{"compound": "P4/mmm titanium aluminide (110) deposited on R-3m NaErS2(10-14)", "method": "r2SCAN+rVV10", "remark": "this method failed a lab check: work of separation", "ideal work of separation [J/m²]": 1.53}